formula, system, functional, remark, result
the aqueous cleavage of the Ga-N bond of [Ga(OH)3-NH2]⁻ (a cluster model of GaN in an alkali) by OH⁻, "3 further explicit waters, etchant at 1 mol/L, hydrolysis", ωB97M-V/SMD//B3LYP-D4, this method missed its lab check; continuum solvation is poor at so high a charge; includes the metal's uptake of water; the metal may hold too few waters, electronic energy of the reactant complex relative to the separated reactants -71.6 kJ/mol; electronic energy of the transition state relative to the separated reactants (Ga-N breaks) -60.1 kJ/mol; electronic energy of the product complex relative to the separated reactants -77.6 kJ/mol
pristine cobalt (0001) substrate, "surface Co atom (bonded to 9 Co, and to C of the adsorbate; 0.1 Å above the adsorbate-free surface's top heavy atom; one of 3 alike) beside reacted AlMe2Cl (split into CH3Al (on Co), CH3 (on Co) and Cl (on Co)), at a coverage of 1.19/nm²", RPBE ΔSCF on r²SCAN+rVV10 geometries, "its lab check passed, but had no case like this; its calibration, in a metal, may not carry over; other products may be lower; about the mean of a spin-split line", "core-level Co 2p3/2 binding energy (from the Fermi level, calibrated to one measured line) 778.18 eV"
amorphous InGaZnO4, "In atom (neighbours O at 2.05, 2.14, 2.15 and 2.44 Å; H at 1.81 Å; nearest metal Zn at 3.11 Å; 1.81 Å from the defect) at an O vacancy holding one H (charge 0; as H on metal; the missing O was bonded to 2 In and 1 Zn; nearest metals In at 1.9 Å, In at 2.2 Å, Zn at 2.4 Å, Ga at 3.4 Å and Ga at 3.6 Å)", LAK on r²SCAN geometries, not checked against measurements; a learned potential made the glass; it may ionize in a larger cell; the isotropic part lacks core polarization; this form is never the stable one in HSE06, isotropic ¹¹⁵In hyperfine coupling 1302 MHz; principal ¹¹⁵In hyperfine value (smallest in size) 1265 MHz; principal ¹¹⁵In hyperfine value (middle in size) 1266 MHz; principal ¹¹⁵In hyperfine value (largest in size) 1374 MHz
the gas-phase reaction SiH3OCH(CH2N(CH3)2)(CH3) → Hdmap + SiH2, Hdmap: 1-dimethylamino-2-propanol, ωB97M-V//PBE0-D3(BJ) in PySCF, not checked against measurements, reaction enthalpy at 298 K 311.9 kJ/mol
non-polar orthorhombic (Pbcn) HfO2 with La on 6.25% of the cation sites and F on 3.12% of the anion sites, "stress-free, one quasi-random Hf30La2O62F2 cell", r2SCAN, not checked against measurements, energy relative to the polar Pca21 phase 15.7 meV per formula unit
the gas-phase ion-pair formation e⁻ + InCl2(OtBu) → InCl(OtBu)⁺ + Cl⁻ + e⁻, -, PBE0-D3(BJ)//ωB97X-D3(BJ), not checked against measurements, thermochemical threshold energy at 0 K 7.52 eV
amorphous In2O3, "O atom (bonded to 3 In; 3.15 Å from the defect) at an O vacancy holding two H (charge 0; as two H on metals; the missing O was bonded to 4 In; nearest metals In at 1.8 Å, In at 2.4 Å, In at 2.5 Å, In at 3.1 Å and In at 3.7 Å)", r2SCAN, such values missed their lab check; a learned potential made the glass, quadrupole coupling C_Q of ¹⁷O 4.28 MHz; field-gradient asymmetry η 0.62
diffusion of the Al vacancy along the (01-12) twin boundary in corundum Al2O3, charge -3, r2SCAN, not checked against measurements; no finite-size charge correction, migration barrier (along [2-1-10]) 0.85 eV; migration barrier (along [01-1-1]) 0.98 eV; migration barrier in the easiest direction minus the bulk's -1.35 eV
gas-phase dissociative electron attachment e⁻ + Rh(MeCp)(CO)2 → Rh(CO)2⁻ + MeCp, -, PBE0-D3(BJ)//ωB97X-D3(BJ), not checked against measurements, thermochemical threshold energy at 0 K 1.63 eV
sinoite (N2OSi2), "Mn dopant on a Si site, most favourable atomic arrangement for each defect charge", DD-r²SCAN, the supercell may bias an open shell's anisotropy; not checked against measurements, "slope of the formation energy with tensile biaxial strain in the (001) plane (charge -1, Fermi level at the valence band top) -198 meV/%; slope of the formation energy with tensile strain under uniaxial stress along [100] (charge -1, Fermi level at the valence band top) -91 meV/%"
polar orthorhombic (Pca21) ZrO2 with Y on 6.25% of the cation sites and compensating vacancies on 1.56% of the O sites, "(001) film at -1% biaxial strain, one quasi-random Zr30Y2O63 cell", r²SCAN+rVV10, -, mean Bader charge of Y 2.23 e; mean Bader charge of Zr 2.69 e; mean Bader charge of O -1.35 e
the aqueous equilibrium [Cu(H2O)6]²⁺ + C2H3O2⁻ ⇌ [Cu(C2H3O2)(H2O)5]⁺ + H2O, "ligand, in any protonation state: acetate", LC-ωPBE-D3(BJ)/SMD//B3LYP-D4 with no outer waters, the same calculation in ωB97M-V/SMD missed its lab check; the method's mean absolute error on like measurements is 8.8 log units, log10 of the binding constant at 25 °C 10.6